compound; symmetry; system; method; result
W3AlMo2N6; Cm; sheared by +2.25% between the [001] and [010] axes; PBE; "average nearest-neighbor distance 2.093 Å; shortest bond length from W to its first coordination sphere 2.105 Å; longest W–neighbour distance in the first coordination sphere 2.289 Å"
YZrPt2; Amm2; in the unit cell of YTaPt2; PBEsol; "average nearest-neighbor distance 2.762 Å; Zr-site bond length averaged over the 7 nearest neighbours 2.819 Å"
ZrSeTe; -; 2D slab, in the unit cell of TiSeTe; PBEsol; "average nearest-neighbor distance 2.705 Å; distance between the outermost atomic planes 3.630 Å; Zr-site bond length averaged over the 6 nearest neighbours 2.748 Å"
Na2Be3S4; P-6m2; +2.4% biaxial strain in the (0001) plane, other dimensions held; PBEsol; "average nearest-neighbor distance 2.244 Å; shortest bond length from S to its first coordination sphere 2.031 Å; longest S–neighbour distance in the first coordination sphere 2.078 Å"
ZrPtS4; P2/m; -3% (100) biaxial strain, out-of-plane dimension fixed; PBE+D3(BJ); "average nearest-neighbor distance 2.438 Å; shortest bond length from S to its first coordination sphere 2.406 Å; longest S–neighbour distance in the first coordination sphere 2.529 Å"
TaNbVN3; P3m1; +3.6% (0001) biaxial strain, out-of-plane dimension fixed; PBE; "average nearest-neighbor distance 2.218 Å; shortest bond length from Ta to its first coordination sphere 2.245 Å; longest Ta–neighbour distance in the first coordination sphere 2.259 Å"
ScCu3Ga2O6; C2/m; in the unit cell of ScCu3In2O6; PBEsol; "average nearest-neighbor distance 1.936 Å; Ga-site bond length averaged over the 6 nearest neighbours 2.105 Å"
BaFe2S3; Cmcm; in the unit cell of BaFe2Se3; LDA; "average nearest-neighbor distance 2.344 Å; S-site bond distance averaged over the first neighbor shell 2.146 Å"